crystal, case, functional, remark, result
bare β-Si3N4(0001), "N atom (bonded to C and Ta) of intact adsorbed Ta(NtBu)(NEt2)3, coverage 0.67 per nm²", PBEsol ΔSCF on r²SCAN+rVV10 geometries, "its lab check passed, but had no case like this; the surface is metastable, as it has a lower form", "N 1s binding energy (referenced to the vacuum level of the adsorbate-free surface, calibrated to one measured line) 403.22 eV; nitrogen 1s core-electron binding energy shift (ΔCEBE) from the same level in the substrate 0.41 eV"
monoclinic HfO2(-111) hydroxylated to 2.3 bridged and 2.3 terminal OH groups/nm², "N atom (in C10H24N3W; bonded to 2 C and W, and to Hf of the surface) of the adsorbed product of the step O-H* + W(NtBu)2(NMe2)2 → O-W(NtBu)2(NMe2)* + HNMe2, 0.76 nm⁻² coverage", HSE06 ΔSCF on r²SCAN+rVV10 geometries, "its lab check passed, but had no case like this; the product may have lower forms", "N 1s binding energy (referenced to the vacuum level of the adsorbate-free surface, calibrated to one measured line) 403.52 eV"
clean AlN(10-10), "N atom (in C8H24N4Ta; bonded to 2 C and Ta, and to Al of the surface; one of 2 alike) of reacted Ta(NMe2)5 (split into C8H24N4Ta (on Al and N) and C2H6N (on Al)), 0.59 nm⁻² coverage", PBEsol ΔSCF on r²SCAN+rVV10 geometries, "its lab check passed, but had no case like this; other products may be lower", "N 1s binding energy (referenced to the vacuum level of the adsorbate-free surface, calibrated to one measured line) 404.29 eV; nitrogen 1s core-electron binding energy shift (ΔCEBE) from the same level in the substrate 2.93 eV"
α-cristobalite SiO2(101) with 4.9 single silanols per nm², "N atom (in C7H14HfN3; bonded to H, N and Hf; accepting an H bond from O, donating an H bond to O) of the adsorbed product of the step O-Hf(C5H5)(NMe2)2* + N2H4 → O-Hf(C5H5)(NMe2)(NHNH2)* + HNMe2 (earlier: HfCp(NMe2)3 binds at O-H and loses NMe2 as HNMe2), coverage 0.61 per nm²", PBEsol ΔSCF on r²SCAN+rVV10 geometries, "its lab check passed, but had no case like this; the product may have lower forms", "N 1s binding energy (referenced to the vacuum level of the adsorbate-free surface, calibrated to one measured line) 404.66 eV"